Computed values

PBEsol run on LuIn₃ in Pm-3m, #221 finished: formation energy = -0.38 eV per atom
r²SCAN run on K₂CdSe₂O₆ in R-3m, #166 finished: formation energy = -1.44 eV per atom
PBE run on K₅NiP₂ in P6₃/mmc, #194 finished: formation energy = -0.25 eV per atom
r²SCAN+D3(BJ)-ATM run on Cs2SnBrI5 in I4mm finished: formation energy = -1.37 eV per atom
PBE run on SmLa₃Ni₄Si₄ in P4mm, #99 finished: formation energy = -0.72 eV per atom
MACE-MPA-0+D3(BJ) (machine-learned potential) run on HfSiO₄ in Ima2, #46 finished: formation energy = -3.10 eV per atom; vs measured: HfSiO4 (hafnon (zircon structure), I41/amd): formation enthalpy -2050.6 kJ/mol (298 K, drop solution calorimetry)
PBEsol run on PbCdSe2 in P3m1 finished: formation energy = -0.40 eV per atom
PBE run on Sc2AlGaN4 in P4/mmm finished: formation energy = -1.13 eV per atom
r²SCAN run on Y₃InN₄ in C2/c, #15 finished: formation energy = -1.50 eV per atom
PET-OMat-S (machine-learned potential) run on PbSi₄C₄Sn in P3m1, #156 finished: formation energy = 0.29 eV per atom
PBEsol run on Au₉Ag₂CuIn₃ in P3m1, #156 (remark: doubtful: it includes the strain energy of another functional's geometry) finished: formation energy = 0.02 eV per atom
PBEsol run on ScTaGa₂ in Pmn2₁, #31 finished: formation energy = -0.40 eV per atom